rigid-ion Morse (force field) run on magnesium metasilicate (space group R32) finished: bulk modulus = 215 GPa [measured: MgSiO3 (perovskite, Pnma): bulk modulus = 266 GPa (300 K)]
r²SCAN run on TiNb2 (space group Cmmm) finished: density of states within about 0.2 eV of the Fermi level = 1.517 states/eV per atom
PET-OMat-S (machine-learned potential) run on Cr2Ir intermetallic (space group Cmcm), [100], [010] shear strain component = +3.38% finished: lowest optical phonon at the zone centre (negative if imaginary) = 97.47 cm⁻¹
r²SCAN run on hexagonal close-packed rhodium finished: elastic Debye temperature = 412.9 K [measured: Rh (phase not stated): Debye temperature = 480 K (mostly from low-temperature calorimetry)]
LDA run on Se3SnTeZr (space group P3m1) finished: volume = 25.1 Å³ per atom
vdW-DF-cx+U run on cuprous chromite (space group Cmcm), uniaxially strained by +3% along [100] finished: net moment = 0.00 μB per atom
r²SCAN run on Al2B4N3P3 (space group C222), +3% strain along the [100] axis, no transverse cell relaxation finished: mean distance to the nearest neighbour = 1.784 Å, shortest distance from P to its first shell of neighbours = 2.043 Å, longest distance from P to its first shell of neighbours = 2.280 Å
LDA run on cesium potassium palladium germanide CsKPdGe2 (space group P-6m2) finished: mean electron mass = 0.30 electron masses
GGA-PBEsol run on ordered Ba0.8Sr0.2O (space group I4/m) finished: bulk modulus = 79 GPa
LDA run on rubidium sodium gold antimonide RbNaAuSb (space group Ama2) finished: energy of formation = -0.43 eV per atom
HSE06 run on CN2O2Y2 (space group P-3m1), [11-20], [1-100] shear strain component = +2.25% finished: calculated smallest direct gap = 5.205 eV
PET-OMat-S (machine-learned potential) run on dicopper tin trisulfide (space group Imm2) (remark: without LO-TO splitting) finished: top optical phonon = 328 cm⁻¹
r²SCAN run on cesium gold bromide Cs3Au2Br (space group Immm) finished: mean electron mass = 0.52 electron masses
GGA-PBEsol run on Ti2AgAu5 (space group Cmmm) finished: energy of formation = -0.30 eV per atom
optB88-vdW run on strontium mercury arsenide SrHg2As2 (space group R-3m) finished: volume = 28.4 Å³ per atom
GGA-PBEsol run on As2Ga6PSb3 (space group P3m1) finished: elastic constant C44 = 32.06 GPa, Poisson's ratio (Hill average) = 0.256, Vickers hardness (empirical estimate) = 5.249 GPa, longitudinal speed of sound in a polycrystal = 4.470 km/s, transverse speed of sound in a polycrystal = 2.558 km/s, elastic Debye temperature = 288.9 K